compound, space group, case, functional, remark, γ_surf [J m-2]
Nb3Mo4(100), C2/m, 10.1 Å film, PBEsol, doubtful: it includes the strain energy of another functional's geometry, 3.37